Computed values

Q: What does r2SCAN give for tetragonal SiC3 in I-42d?
A: The calculated bandgap is 1.68 eV.

Q: What does HSE06 give for Ga3PSe2 in R3m?
A: The calculated minimum direct band gap is 1.44 eV and the bandgap calculated with spin–orbit coupling (SOC) is 1.42 eV.

Q: What does r2SCAN+D3 give for trigonal VSb2I2 in P-3m1?
A: The shear modulus G is 13 GPa and the E is 33 GPa.

Q: What does r2SCAN+rVV10 give for BiSc3Ge12Se18 in R-3?
A: The shear modulus G is 29 GPa and the E is 71 GPa.